Simulation summary

LiAg₃Cl₂Br₂ [No. 99], uniaxial [100] strain of +2%, laterally clamped by PBE+SOC → calculated band gap 1.1 eV
zinc-blende GaAs [F-43m], -2% uniaxial strain along [001] by GW (G0W0@LDA) (remark: doubtful: a single step from semilocal orbitals may not be sound here) → calculated band gap 0.4 eV; vs measured: unstrained GaAs (F-43m): band gap = 1.43 eV (bulk)
calcite-type gallium orthoborate, (0001) plane strained biaxially by +3% by HSE06@PBE → calculated band gap 5.4 eV
wurtzite BeS [P63mc] by GW (G0W0@LDA) → calculated band gap 5.2 eV; vs measured: BeS (F-43m): band gap = 5.5 eV
HfZrS₂Se₂ [No. 8], +1.5% axial strain in the [001] direction by GW (G0W0@PBE) → calculated band gap 1.2 eV
Li₂MnN₂ [No. 164] by DFT (PBEsol) → calculated band gap 0.2 eV
Sr2ZrGeO6 [Fm-3m] by DFT (PBEsol) → calculated band gap 4.3 eV
TiTaAl₆ [No. 12], (001) plane strained biaxially by +2% by optB88-vdW → calculated band gap 0.0 eV